Calculated properties

With r²SCAN, we obtain for an O atom (bonded to 2 In and 1 Zn; to 3 In and 1 Zn without the defect; 2.70 Å from the defect) at an O vacancy (charge +2; the missing O was bonded to 2 In and 2 Zn; nearest metals Zn at 2.1 Å, In at 2.2 Å, In at 2.3 Å, Zn at 2.4 Å and Zn at 3.2 Å) in amorphous InGaZnO_x (In/Ga/Zn molar ratio 5/1/6) (remark: such values missed their lab check; a learned potential made the glass) a quadrupole coupling C_Q of ¹⁷O of 4.32 MHz and a field-gradient asymmetry η of 0.34.
With r2SCAN+rVV10, we obtain for the etch step (*Si)(*SiH)SiF2 + H2O2(g) → (*SiH)SiF2(OH) + *Si(OH) (H2O2 breaking the Si-Si back bond; once the site has reacted with 1 HF) on H-terminated Si(110) (one H per surface Si atom) (simulation cell of 1.25 nm²) a length of the new Si-O bond in the product (shorter of two) of 1.65 Å and a length of the new Si-O bond in the product (longer of two) of 1.66 Å.
Calculations on the aqueous reaction HOCl + H14Si9 (SMILES [SiH2]1[SiH]2[SiH2][SiH]3[SiH2][SiH]1[SiH2][SiH]3[SiH2]2) → HCl + H14OSi9 (SMILES O[Si]12[SiH2][SiH]3[SiH2][SiH]([SiH2][SiH]1[SiH2]3)[SiH2]2) (in pure water, 1 M undissociated molecules, continuum solvation only) with ωB97M-V/C-PCM//B3LYP-D4 (remark: checked against only a few measurements) yield a Gibbs energy of reaction at 25 °C of -310.0 kJ/mol.
Calculations on SiH2I2 adsorbed on Ru/Si-terminated CsCl-type RuSi(110) precovered with 3.1 PF3 per nm² (in-plane cell area 0.97 nm²) with rev-vdW-DF2 (remark: this method missed its lab check on clean surfaces; it may split as it lands) yield an adsorption energy (negative if bound) of -0.85 eV and a change in adsorption energy from the clean surface (positive if weaker) of 1.04 eV.
Calculations on an As dangling bond (backed by one As, one Ga and one In) near the interface of Al2O3 on As-terminated In0.5Ga0.5As(001) (1.3 Å into the In0.5Ga0.5As from interface 1, the upper As-terminated (001) face of In0.5Ga0.5As against Al2O3, total charge 0, reaction: among the atoms of As• + HCl, a step that breaks Al-O and Cl-H and forms As-H, Al-Cl, O-Al, O-Al, Al-O and Al-Cl) with LC-ωPBE (remark: one path at one site in one model; a more direct path may be much lower; may include a change elsewhere in the stack; not checked against measurements) yield a forward barrier of 0.14 eV and a reverse barrier of 2.54 eV.
Calculations on the band of the O-H stretch of hydrogen-bonded OH bonded to Si (one mode per cell) at the reacting site before the step Zn-O-H* + HfCl4 → Zn-O-HfCl3* + HCl (earlier: ZnMe2 binds at O-H and loses Me as CH4, then H2O replaces the grafted group's Me with OH, releasing CH4) on α-cristobalite SiO2(101) slab bearing 4.9 single silanols (≡Si-OH) per square nanometer of surface (in-plane cell area of 1.6 nm²) with r2SCAN+rVV10 (remark: such values missed their lab check in r2SCAN+rVV10; rough for a hydrogen-bonded group) yield an anharmonic wavenumber (Morse estimate) of 2655 cm-1.
Calculations on a complex of substitutional Ga on the Al site and substitutional N on the O site (Ga_Al–N_O) in alpha-aluminum oxide (q = +3) with r²SCAN yield a Bader charge of Al (one atom 3.8 Å from the defect's centre) of 2.52 e.
Calculations on the reaction Si-C + CH3OH → Si-OCH3 + H-C of one molecule with one Si-C bond in organosilicate glass (SiCOH) with CH2 as a quarter of its bridges (modelled as Si32C16O48H32) (at one 1.85 Å bond picked as typical, with the attacked Si bonded to 2 O and 2 C, and the leaving C to 2 H and 2 Si at angles of 109°, 109° and 110° to the bond) with PBE0-D3(BJ) on r2SCAN+rVV10 geometries (remark: the same calculation in r2SCAN+rVV10 missed its lab check on reaction energies; the glass is a bond-switching model) yield a reaction energy (from the free gas and the empty glass, negative if favourable) of 0.21 eV.
With r²SCAN, we obtain for an O atom (bonded to 2 Ga and 1 Zn; 3.44 Å from the defect) at interstitial H (charge -1; as a hydroxyl; nearest metals Zn at 2.2 Å, Zn at 2.5 Å, Ga at 2.7 Å, Ga at 2.8 Å and Ga at 3.0 Å) in amorphous gallium zinc oxide with an atomic Ga:Zn ratio of 1:1 (remark: not checked against measurements; a learned potential made the glass; metals trap two of the electrons; without the cell's charged background, about 0.2 eV higher per unit of positive charge; with the core hole its sign may differ) an initial-state O 1s binding-energy shift (relative to its element's mean in the defect-free film) of 0.09 eV and an initial-state O 1s binding-energy shift (relative to the same atom without the defect) of -0.02 eV.
With PBEsol, we obtain for Hf0.5Zr0.5O2 (polar orthorhombic Pca2₁) doped with Sr on 6.25% of the cation sublattice and charge-balanced by vacancies on 3.12% of O sites ((001) thin film under +2% epitaxial strain, equal biaxial, one Hf15Zr15Sr2O62 SQS supercell, single-domain, Cartesian 1 along the longest lattice vector of the polar cell, 3 along +P with fluorite as the zero of polarization) (remark: not checked against measurements) a piezoelectric constant d33,f of a clamped film (along its normal) of -6.20 pm/V.
With r2SCAN molecular dynamics, we obtain for one impact of a neutral 25 eV O atom on bare Cu(111) (incident along the normal, on a line that passes 0.71 Å from Cu at the top and 1.90 Å from Cu at the top, slab at 0 K) (remark: one trajectory, not a mean) a greatest depth of the O (below the host's highest atom, negative above it) of -0.48 Å and a closest approach of the projectile to any Cu atom of 1.15 Å.
With rev-vdW-DF2, we obtain for the band of the C-H stretch of CH bonded to two C and Ru (the lower in wavenumber of 2 such; one mode per cell) at the reacting site after the step RuCp2 → C10H9Ru* + H* (RuCp2 dissociates at a C-H bond of a ring) on Ir(111), with a quarter layer of O in fcc hollows (2×2) (1.0 nm² cell) (remark: such values missed their lab check in r2SCAN+rVV10; the product may have lower forms) a harmonic wavenumber of 3037 cm-1.